Formula; Space group; Case; experiment; Method; Result
RbCdSb; P-6m2; start: r²SCAN; -; GW (G0W0 from r²SCAN); calculated bandgap 0.52 eV
triclinic NaAgPb2F11; P-1; -; -; r2SCAN; "mass per unit volume 5.40 g/cm3; formation energy ΔEcp relative to the most competing phases -20 meV atom⁻¹; cohesive energy 3.36 eV per atom"
hexagonal TiAuGa; P6_3/mmc; -; -; r2SCAN; "maximum local magnetic moment 0.82 Bohr magnetons; saturation magnetization 0.00 T; absolute value of the spin polarization at EF 0.0 %; min(E_non-FM) − EFM -11 meV per magnetic atom"
Bi2InSe4I; C2/m; -; -; HSEsol; E_form -0.49 eV per atom
K2NiF4-type SrLaCoO4; I4mm; -; -; r2SCAN; volume per atom 12.9 Å3/atom
rhombohedral TlLuSe2; R-3m; -; -; HSE06; calculated bandgap 1.35 eV
tetragonal LaMn2GeSi; I4mm; -; -; r2SCAN; E_form -0.64 eV per atom
rhombohedral CaVS2; R-3m; -; -; r2SCAN; volume per atom 19.1 Å3/atom
Lu6PtI10; P-1; -; -; r²SCAN+rVV10; "mass per unit volume 6.97 g/cm3; formation energy ΔEcp relative to the most competing phases -6 meV atom⁻¹; cohesive energy 4.23 eV per atom"
cubic ScRu2Sb (110); Fm-3m; -; -; r²SCAN+rVV10; surface formation energy 2.13 J/m2
orthorhombic LiBaVS4; I222; -; -; PBE; net spin moment 0.00 Bohr magnetons per atom
orthorhombic LiCrTiO4 (lithium chromium titanium oxide); Pmc2_1; -; -; r²SCAN+U; net spin moment 0.00 Bohr magnetons per atom
tetragonal TiAl2Si; I-4m2; -; -; r2SCAN; E_form -0.42 eV per atom
monoclinic Sr3Ga2P4; C2/c; -; -; r²SCAN+rVV10; volume per atom 24.6 Å3/atom
tetragonal Na2CoH5; P4/mmm; -; -; r2SCAN; calculated Eg^dir 1.14 eV
orthorhombic K2Ag2SiTe4; Ibam; -; -; r²SCAN+rVV10; E_form -0.55 eV per atom
monoclinic TeSe2; C2/m; -; -; r²SCAN+D4; "mass per unit volume 5.53 g/cm3; formation energy ΔEcp relative to the most competing phases 25 meV atom⁻¹"
hexagonal Ba2YbI6; P-62m; -; -; r²SCAN+rVV10; net spin moment 0.00 Bohr magnetons per atom
tetragonal Ni2OsIr3; P4/mmm; non-spin-polarized; -; r2SCAN; volume per atom 13.0 Å3/atom
tetragonal TlAlF4 (thallium tetrafluoroaluminate); I4/mcm; -; TlAlF4 (tetragonal, P4/mmm): density = 6.09 g/cm³; r2SCAN; "mass per unit volume 6.18 g/cm3; formation energy ΔEcp relative to the most competing phases -20 meV atom⁻¹"
monoclinic FeCrO4 (ferrous chromate); P2/c; -; -; r²SCAN+U; volume per atom 10.3 Å3/atom
cubic PdAu; Pm-3m; -; -; r2SCAN; "shear modulus of elasticity 33 GPa; Young modulus 93 GPa"
tetragonal TcMn6Ir6; P4/m; -; -; r2SCAN; "mass per unit volume 14.80 g/cm3; formation energy ΔEcp relative to the most competing phases 36 meV atom⁻¹; cohesive energy 5.67 eV per atom; total density of states (TDOS) at EF 0.47 per eV per atom"
orthorhombic LiMnAs; Pnma; -; -; HSE06; calculated bandgap 1.32 eV